DFT results

[PET-OMat-S (machine-learned potential)] Ta3Nb2Ru5 (P2/m): shear modulus (Hill average) = 86.64 GPa, Young's modulus (Hill average) = 231.6 GPa, Poisson's ratio (Hill average) = 0.336, longitudinal speed of sound in a polycrystal = 5.246 km/s, transverse speed of sound in a polycrystal = 2.606 km/s, elastic Debye temperature = 345.1 K
[PBEsol] Pt2ZnHgF12 (P-1): shear modulus (Hill average) = 22.01 GPa, Young's modulus (Hill average) = 58.10 GPa, Poisson's ratio (Hill average) = 0.320, longitudinal speed of sound in a polycrystal = 3.412 km/s, transverse speed of sound in a polycrystal = 1.757 km/s
[PBE] GaIn2N3 (P3m1) (remark: doubtful): shear modulus (Hill average) = 58.38 GPa, Young's modulus (Hill average) = 152.6 GPa, elastic constant C11 = 219.4 GPa, elastic constant C12 = 91.18 GPa, elastic constant C13 = 73.85 GPa, elastic constant C33 = 270.2 GPa
[PET-MAD-S 1.6 (machine-learned potential)] GaIn2Sb3 (I-4m2): shear modulus (Hill average) = 24.01 GPa, Young's modulus (Hill average) = 60.93 GPa, elastic constant C11 = 80.06 GPa, elastic constant C12 = 17.92 GPa, elastic constant C13 = 33.46 GPa, elastic constant C33 = 65.26 GPa